optB88-vdW//rev-vdW-DF2 predicts that atomic H adsorbed on Mo(321) precovered with 5.4 C per nm² (1.11 nm² cell) (remark: the same calculation in rev-vdW-DF2 missed its lab check on clean surfaces; the surface itself rearranges; the layer rearranges into a lower form than its reference; the layer has a lower arrangement that the search missed) has a formation energy relative to H2(g) of -0.96 eV and an E_ads − E_ads(clean surface), positive if weaker of -0.21 eV.